[HSE] Cs2SnHg2Te4 in P-1, neutral point defect V_{Cs}, relative to the pure elements, supercell of 36 atoms (remark: doubtful: it includes the strain energy of another functional's geometry): ΔE_f = 2.55 eV
[r2SCAN-L] La3Al4Si6 in P-3m1, neutral point defect V_{La} (12-fold site), relative to the pure elements, supercell of 52 atoms (remark: doubtful: it includes the strain energy of another functional's geometry): ΔE_f = 3.75 eV